First-principles data

We ran r²SCAN+U on Ba2CaCuNi2F14 (C2/c) and found that its ΔH_f is -3.00 eV per atom.